First-principles data

DFT (r2SCAN) predicts that ZrTaC in No. 59 has an imaginary dielectric function ε_2 (interband only) at 0.5 eV of 47, an imaginary dielectric function ε_2 (interband only) at 0.75 eV of 29, an imaginary dielectric function ε_2 (interband only) at 1 eV of 22, an imaginary dielectric function ε_2 (interband only) at 1.25 eV of 20, an imaginary dielectric function ε_2 (interband only) at 1.5 eV of 23 and an imaginary dielectric function ε_2 (interband only) at 2 eV of 23.
DFT (r2SCAN) gives ordered In₀.₅Ga₃.₅Sn in No. 65 (remark: elastically unstable) an elastic stiffness C11 of 76.3 GPa, an elastic stiffness C12 of 54.2 GPa, an elastic stiffness C13 of 34.6 GPa, an elastic stiffness C22 of 61.5 GPa, an elastic stiffness C23 of 20.2 GPa and an elastic stiffness C33 of 72.6 GPa.
r2SCAN+rVV10 gives SbAsTe₃ in No. 62 an elastic stiffness C44 of 5.2 GPa, an elastic stiffness C55 of 14.9 GPa and an elastic stiffness C66 of 15.5 GPa.
hybrid DFT (HSE06) gives Pd6SnTe2 in I4mm a calculated electronic band gap of 0.00 eV.
r2SCAN shifted to the HSE06 gap predicts that Cs₂RbFe(CN)₆ in No. 14 has a lowest photon energy with direct absorption coefficient α_dir ≥ 1 μm⁻¹ of 3.18 eV, a calculated absorption onset relative to the band gap of 0.06 eV, a lowest photon energy with direct absorption coefficient α_dir ≥ 10 μm⁻¹ of 4.78 eV, an optical absorption coefficient for vertical transitions at a wavelength of 589 nm of 0.00 per μm and a theoretical maximum power conversion efficiency of a 0.5 μm thick solar cell from direct absorption of 0.5 %.
r2SCAN+U predicts that Ag₂FeCrO₄ in No. 164 has an average volume per atom of 12.2 Å³ per atom.
DFT (r2SCAN) gives CaMgCu in No. 189 a mean Bader charge on calcium atoms of 1.30 e, a mean Bader charge on magnesium atoms of 1.06 e and a mean Bader charge on copper atoms of -2.36 e.
DFT (r2SCAN) gives NbAs in No. 187 a PDOS(E_F) of niobium 4d orbitals per eV per atom of Nb of 0.33, a PDOS(E_F) of arsenic 4s orbitals per eV per atom of As of 0.001 and a PDOS(E_F) of arsenic 4p orbitals per eV per atom of As of 0.019.
DFT (r2SCAN) predicts that ordered W₀.₅Mo₀.₅Be₂ in No. 164 has an unscreened Drude plasma energy of 3.60 eV, a smallest principal Drude plasma energy ħω_p of 3.18 eV, a ħω of the lowest plasmon of 8.16 eV, a solar absorptivity of the opaque material of 41 %, a visible transmittance T_vis at a film thickness of 10 nm of 17 % and a bandwidth of hyperbolic dispersion of 0.00 eV.
DFT (r2SCAN) predicts that IrGe₂ in No. 58 has an average volume per atom of 17.1 Å³ per atom.
DFT (r2SCAN) predicts that CaLaAg3 in Cmcm has a NN Ag–Ag separation of 2.73 angstrom, a minimum Ca–Ag interatomic distance of 3.09 angstrom and a minimum La–Ag interatomic distance of 3.34 angstrom.
r2SCAN+rVV10 gives C₈H₁₄O₅ in No. 4 an electron effective mass of 1.90 m0.
DFT (r2SCAN) predicts that Y2Pd2Zn3 in C2/m has a CIELAB lightness L* of 82, a color coordinate a* of 0.00, a color parameter b* of 8 and a CIELAB chroma C* of 8.
r2SCAN+rVV10 predicts that YAuTe₂ in No. 8 has a hole mass along the b-axis of 0.17 m0, a m*_h (5° off [101̄]) of 0.76 m0 and a hole effective mass at 25° from the normal to the ab plane of 1.3 m0.
DFT (r2SCAN) gives Hg₂P₂O₇·2H₂O in No. 2 a pressure coefficient of the band gap dE_g/dP of -18.3 meV/GPa, a calculated bandgap volume deformation potential α_V of 0.71 eV, a calculated dE_g^dir/d ln V of 1.25 eV and a B of 38.7 GPa.
r2SCAN+U+rVV10 predicts that TiIBr₂ in No. 38 has an electron effective mass of 7.00 m0.